{"formula": "iodine-assisted abstraction N2H4* + I* → NH2NH* + HI* on Mo(110) precovered with 5.3 I per nm²", "case": "1.12 nm² of surface per periodic cell", "xc": "optB88-vdW//rev-vdW-DF2", "remark": "not checked against measurements; the layer rearranges into a higher form than its reference, and a lower one may exist", "reaction energy for separately adsorbed reactants and products [eV]": 0.80}
{"formula": "vapor-phase ligand metathesis of HfHCl3 with AlH3 giving HfH2Cl2 and AlH2Cl", "xc": "ωB97M-V//ωB97X-D3(BJ)", "remark": "not checked against measurements", "molar reaction enthalpy Δ_rH at T = 298 K [kJ mol⁻¹]": 44.9, "Δ_rG(100 °C, 1 bar) [kJ mol⁻¹]": 37.7, "Δ_rG(200 °C, 1 bar) [kJ mol⁻¹]": 35.3, "Δ_rG(300 °C, 1 bar) [kJ mol⁻¹]": 32.8, "Δ_rG(400 °C, 1 bar) [kJ mol⁻¹]": 30.3}
{"formula": "4H-SiC", "sg": "P63mc", "case": "B on C's site next to vanadium (V, which isn't a vacancy) on Si's site, 4H polytype, charge -1, spin 1/2, on the quasi-cubic site of C and the quasi-cubic site of Si, about Cs symmetry", "xc": "PBEsol on HSE06 geometries", "remark": "a mean over unlike nuclei or directions; sensitive to the k-mesh", "sum of B atomic spin populations [electrons]": -0.02, "sum of C atomic spin populations [electrons]": 0.04, "sum of Si atomic spin populations [electrons]": 0.13, "sum of V atomic spin populations [electrons]": 0.85}
{"formula": "gas-phase dissociative electron attachment e⁻ + Y(NH2)(OiPr)2 → Y(NH2)(OiPr) + OiPr⁻", "xc": "ωB97M-V//ωB97X-D3(BJ)", "remark": "not checked against measurements", "thermochemical onset at 0 K [eV]": 3.22}
{"formula": "reaction Sc(MeCp)3* → Sc(MeCp)2* + (MeCp)* on Al/Sc-terminated Al3Sc(111) precovered with 15.3 Al per nm²", "case": "2.03 nm² of surface per periodic cell", "xc": "rev-vdW-DF2", "remark": "this method missed its lab check on clean surfaces' barriers; the barrier may be too high, as the path starts above the reactants' lowest state; only an estimate, as no saddle converged", "energy of the activated complex relative to the reactant in the gas phase [eV]": -0.30}
{"formula": "AlN(0001) with its top Al layer fully capped by OH and H2O in a 3:1 ratio", "case": "surface O atom (bonded to H and Al; accepting an H bond from O, donating an H bond to Cl; 0.1 Å below the adsorbate-free surface's top heavy atom) beside reacted SiH2Cl2 (split into ClH2Si (on O) and Cl (with no bond to the surface)), adsorbed at an areal density of 1.00/nm²", "xc": "HSE06 ΔSCF on r2SCAN+rVV10 geometries", "remark": "its lab check passed, but had no case like this; the slab has an unscreened polarization field; the surface is metastable, as it has a lower form; the slab's own field lowers the top's lines by roughly 0.55 eV against the substrate's; other products may be lower", "O 1s BE (vs. E_vac of the adsorbate-free surface, one-point calibration to experiment) [eV]": 535.92}
{"formula": "MFM capacitor at V = 0 (film: Pca21 Hf0.5Zr0.5O2 (001), both electrodes: TiN (111) with N termination)", "case": "8 cation planes thick, ordered alloy, rock-salt TiN strained to fit the film, abrupt single-domain model, polarization counted from cubic fluorite, with 1/2 O removed for each outermost cation at its top interface, at the bottom electrode", "xc": "PBEsol with a finer k-mesh on r2SCAN+rVV10 geometries", "remark": "the same calculation in r2SCAN+rVV10 missed its lab check; an electrode reconstructed; includes any change in the interface's bonding", "n-type SBH difference between polarization states (away from minus toward the electrode) [eV]": -1.68}
{"formula": "layered hexagonal (held flat) AlN with Mg on 37.5% of the cation sites and Mo on 12.5% of the cation sites", "case": "stress-free, one quasi-random Al24Mg18Mo6N48 cell", "xc": "r2SCAN+rVV10", "remark": "not checked against measurements", "lattice constant a [Å]": 3.408, "c [Å]": 4.289}
{"formula": "electrode reaction [Ni(NH3)3(H2O)3]³⁺ + e⁻ ⇄ [Ni(NH3)3(H2O)3]²⁺ (aqueous)", "xc": "ωB97M-V/SMD//B3LYP-D4 with 12 explicit outer waters", "remark": "the method's mean absolute error on like measurements is 0.19 V", "standard-state reduction potential referenced to SHE [V]": 2.11}
{"formula": "HfZrO4", "sg": "Pc", "case": "Ga on Hf's site next to Y on Hf's site, polar orthorhombic phase, Hf and Zr in alternate (001) planes, charge -1, spin 1/2, about C1 symmetry", "xc": "DD-PBE0 on HSE06 geometries", "remark": "a lower, rearranged state exists", "sum of Ga atomic spin populations [electrons]": -0.01, "sum of Hf atomic spin populations [electrons]": 0.00, "sum of O atomic spin populations [electrons]": 1.02, "sum of Y atomic spin populations [electrons]": 0.00, "sum of Zr atomic spin populations [electrons]": -0.01}
{"formula": "the reaction N2H4* → NH2NH* + H* on Ru(10-15) precovered with 0.6 cymene per nm²", "case": "1.69 nm² cell, cymene: p-cymene", "xc": "rev-vdW-DF2", "remark": "this method missed its lab check on clean surfaces' barriers; the search may have missed a lower arrangement of the layer; the clean surface's cell may differ in width", "TS energy shift, covered minus clean surface, gas-referenced [eV]": 0.07}
{"formula": "one yttrium atom on an unsupported 1H-phase MoTe2 monolayer with one tellurium vacancy on the upper side", "xc": "RPBE on r2SCAN+rVV10 geometries", "remark": "not checked against measurements; from below, a trap on the path costs more to leave; the highest hop lies on one face, not in the crossing", "penetration barrier from above, relative to the landing site [eV]": 3.41, "E_a for penetration of the sheet from below, from the landing site [eV]": 0.11}
{"formula": "Al3Pd2", "sg": "P-3m1, #164", "case": "freestanding 0.52-nm-thick (0001)-oriented thin film, 5-atomic-layer slab, Al-terminated on both sides, unrelaxed spacing of 1.02 Å to the subsurface Pd layer", "xc": "r²SCAN", "remark": "this method missed its lab check on elements' work functions", "work function Φ [eV]": 4.50}
{"formula": "amorphous oxide of Ga and Zn in the atomic ratio 5:1", "case": "O atom (bonded to 3 Ga; 3.92 Å from the defect) at interstitial H (charge -1; as a hydroxyl; nearest metals Ga at 2.4 Å, Ga at 2.6 Å, Zn at 2.6 Å, Ga at 2.7 Å and Zn at 2.9 Å)", "xc": "r²SCAN", "remark": "such values missed their lab check; a learned potential made the glass; metals trap two of the electrons; includes a lasting rearrangement of the glass; the sign means little, as η is near 1", "oxygen-17 quadrupolar coupling C_Q [MHz]": 5.27, "EFG asymmetry parameter η": 0.96}
{"formula": "otherwise H-terminated Si(110)", "case": "band of the Si-H stretch of SiH bonded to three Si (2 modes per cell) beside the reacting site before the step SiH2Cl2(g) → SiH2Cl* + Cl* (at two bonded surface atoms (bare Ge and bare Ge)), cell covering 1.3 square nanometres", "xc": "GGA-PBEsol", "remark": "not checked against measurements", "surface-normal component of the infrared intensity per cell [km/mol]": 18}
{"formula": "monolayer hexagonal BN (h-BN), freestanding", "case": "one impact of a neutral 25 eV H atom, 0° (normal) incidence, 0.71 Å from B and 0.73 Å from N, both at zero depth, 0 K, depth below the topmost host atom, negative for positions above it", "xc": "r2SCAN molecular dynamics", "remark": "one trajectory, not a mean", "kinetic energy of the substrate at t = 0.1 fs [eV]": 0.00, "kinetic energy of the substrate at t = 1 fs [eV]": 0.00, "kinetic energy of the substrate at t = 2 fs [eV]": 0.00, "kinetic energy of the substrate at t = 2.9 fs [eV]": 0.01, "kinetic energy of the substrate at t = 3.8 fs [eV]": 0.18, "kinetic energy of the substrate at t = 3.9 fs [eV]": 0.32}
{"formula": "In-Ga-Zn oxide (amorphous, 1:1:4 metal atomic ratio)", "case": "In atom (bonded to 5 O at 2.04 to 2.25 Å), melt-quench model no. 6, without defects", "xc": "r²SCAN", "remark": "such values missed their lab check, which had only other elements; a learned potential made the glass; the sign means little, as η is near 1", "quadrupole coupling constant C_Q of ¹¹⁵In [MHz]": -268, "EFG asymmetry parameter η": 0.97}
{"formula": "polar orthorhombic (Pca21) HfO2 with uncompensated vacancies on 3.12% of the O sites", "case": "clamped to the polar phase's (001) plane at -2% biaxial strain, in its own lowest orientation, Hf32O62 cell", "xc": "r2SCAN+rVV10", "average effective coordination number of Hf": 6.5, "average first-shell bond length of Hf [Å]": 2.128, "average effective coordination number of O": 3.4, "average first-shell bond length of O [Å]": 2.127}
{"formula": "hydroxylated m-HfO2(-111) (2.3 terminal OH nm⁻², 2.3 bridging OH nm⁻²)", "case": "reaction O-TaCl4* + H2O → O-TaCl3(OH)* + HCl (co-reactant's ligand exchange; following O-H* + TaCl5 → O-TaCl4* + HCl; the grafted Ta is bonded to two O of the surface), calculated in a cell of 1.31 square nanometers", "xc": "RPBE//r2SCAN+rVV10", "remark": "not checked against measurements; includes a rearrangement of the surface; the reference surface relaxed to a lower form; the surface rearranged as it relaxed", "ΔE_ads of the pre-reaction complex (negative when bound) [eV]": -0.86}
{"formula": "hydroxylated α-cristobalite SiO2(101) (single silanols, 4.9 OH/nm²)", "case": "C atom (in C9H23HfN3; bonded to 3 H and N; C-N 1.46 Å) of the adsorbed product of the step O-Hf(NEtMe)3* + H → O-Hf(NEtMe)2(NMeCHMe)* + H2 (earlier: Hf(NEtMe)4 binds at O-H and loses NEtMe as HNEtMe), adsorbed at an areal density of 0.61/nm²", "xc": "HSE06 ΔSCF on r2SCAN+rVV10 geometries", "remark": "not checked against measurements; the product may have lower forms", "core-level C 1s binding-energy shift relative to C bonded to 3 H and N in gaseous Hf(NEtMe)4, a mean over 4 such atoms [eV]": 0.40}
{"formula": "wurtzite GaN", "sg": "P63mc", "case": "As on N's site next to Zn on Ga's site, charge 0, spin 1/2, about Cs symmetry, nucleus: Zn with 3 N at 1.96 Å and 1 As at 2.37 Å, part of the defect, 2.37 Å from the atom with the most spin", "xc": "r2SCAN on HSE06 geometries", "quadrupole coupling constant of ⁶⁷Zn [MHz]": 51.2, "net unpaired spin inside the atomic Voronoi polyhedron [electrons]": 0.099}
{"formula": "aqueous cleavage of the Si-N bond of Si(OSi(OH)3)(OH)2-NHSiH3 (a cluster model of nitride with silica on it) by F⁻ with NH4⁺", "case": "explicit solvation by 3 extra waters, 1 molar etchant in preassociated form, associative channel", "xc": "ωB97M-V/C-PCM//B3LYP-D4", "remark": "this method missed its lab check; in ωB97M-V/SMD it lies below a neighboring minimum, so is no barrier from that side", "free energy of the H-transfer transition state TS3 relative to the isolated reactants at 25 °C [kJ mol⁻¹]": 20.2, "Gibbs free energy change at 25 °C on going from the separated reactants to transition state 4 (breaking of the Si-N bond) [kJ mol⁻¹]": 26.2}
{"formula": "ordered In0.25Al0.75P", "sg": "P-43m, #215", "case": "Cr interstitial defect, atomically ordered alloy, each species in equilibrium with its pure elemental phase", "xc": "rev-vdW-DF2 with HSE06 band edges", "remark": "a lower state may be missing; not checked against measurements", "formation energy ΔE_f with the Fermi level at the center of the bandgap [eV]": 1.86, "ground-state defect charge for E_F − E_V = E_g/2 [e]": 1}
{"formula": "In-Ga-Zn oxide (amorphous, 5:1:6 metal atomic ratio)", "case": "O atom (bonded to 1 In and 2 Zn; to 2 In and 2 Zn without the defect; 1.74 Å from the defect) at an O vacancy holding two H (charge +2; as one H on metal and a hydroxyl; the missing O was bonded to 2 In and 1 Ga; nearest metals Ga at 1.8 Å, In at 2.3 Å, In at 2.4 Å, Zn at 3.4 Å and Zn at 3.7 Å)", "xc": "HSE06 on r2SCAN geometries", "remark": "such values missed their lab check; a learned potential made the glass", "oxygen-17 quadrupolar coupling C_Q [MHz]": 3.70}
{"formula": "amorphous oxide of In and Ga in the atomic ratio 2:1", "case": "O atom (bonded to 1 In and 2 Ga; 2.52 Å from the defect) at an O vacancy holding two H (charge +2; as one H on metal and a hydroxyl; the missing O was bonded to 1 In and 2 Ga; nearest metals Ga at 2.0 Å, Ga at 2.1 Å, In at 2.4 Å, In at 3.0 Å and Ga at 3.7 Å)", "xc": "LAK on r2SCAN geometries", "remark": "such values missed their lab check; a learned potential made the glass", "oxygen-17 quadrupolar coupling C_Q [MHz]": 4.70}
{"formula": "the gas-phase abstraction Si(OCH3)4 + CH3 → Si(OCH2)(OCH3)3 + CH4", "xc": "r2SCAN-D4//ωB97X-D3(BJ)", "molar reaction enthalpy Δ_rH at T = 298 K [kJ mol⁻¹]": -34.2}
{"formula": "Mo2C", "sg": "Pbcn, #60", "case": "Mg interstitial defect", "xc": "optB86b-vdW on r2SCAN geometries", "remark": "not checked against measurements", "solution energy of Mg relative to bulk Mg [eV]": 5.47}
{"formula": "TiN", "sg": "Fm-3m, #225", "case": "ordered alloy with fluorine at a site fraction x = 1/8 on the nitrogen sublattice, neutral Ti8N7F cell of symmetry Fm-3m, in tension along [100], other stresses relaxed", "xc": "r²SCAN", "length of the most stretched Ti–F bond at 12.5% tensile strain [Å]": 2.718, "length of the most stretched Ti–F bond at 15% tensile strain [Å]": 2.797, "length of the most stretched Ti–F bond at 17.5% tensile strain [Å]": 2.877}
{"formula": "zircon (ZrSiO4)", "case": "H interstitial defect paired with a H interstitial defect, charge -1, spin 1/2, about C1 symmetry, nucleus: O with 1 Si at 1.61 Å and 2 Zr at 2.22 to 2.23 Å, 2.23 Å from the atom with the most spin", "xc": "r2SCAN on HSE06 geometries", "remark": "this charge is never the stable one; the sign means little, as η is near 1", "¹⁷O quadrupole coupling constant [MHz]": -2.48}
{"formula": "MFM capacitor at V = 0 (film: Pca21 ZrO2 (001), both electrodes: TiC (111) with C termination)", "case": "8 cation planes thick, rock-salt TiC strained to fit the film, single domain, polarization counted from cubic fluorite, polarity named as it started, planes counted from the interface that the polarization points away from", "xc": "r2SCAN+rVV10", "remark": "not checked against measurements; the film didn't stay uniform, so its phase and any polarization are only the starting ones; an electrode reconstructed; an interface reacted", "Fermi-level density of states of cation layer 1 [per eV per cation]": 0.044, "Fermi-level density of states of cation layer 2 [per eV per cation]": 0.0030, "Fermi-level density of states of cation layer 3 [per eV per cation]": 0.00021, "Fermi-level density of states of cation layer 4 [per eV per cation]": 1.9e-05, "Fermi-level density of states of cation layer 5 [per eV per cation]": 2e-05, "Fermi-level density of states of cation layer 6 [per eV per cation]": 0.00027}
{"formula": "gas-phase dissociation YH(NEtMe)2⁻ → YH(NEtMe) + NEtMe⁻", "xc": "ωB97M-V//ωB97X-D3(BJ)", "remark": "not checked against measurements", "reaction energy for dissociation at 0 K [eV]": 3.52}
{"formula": "MgO", "sg": "Fm-3m", "case": "Fe on Mg's site, charge -1, spin 3/2, about D2h symmetry, nucleus: O with 5 Mg at 2.00 to 2.08 Å and 1 Fe at 2.23 Å, 2.23 Å from the atom with the most spin, mean of 4 alike", "xc": "DD-PBE0 on HSE06 geometries", "¹⁷O A_iso [MHz]": -10.8, "¹⁷O dipolar hyperfine coupling T (A∥ = a_iso + 2T) [MHz]": -1.66, "net unpaired spin inside the atomic Voronoi polyhedron [electrons]": 0.021}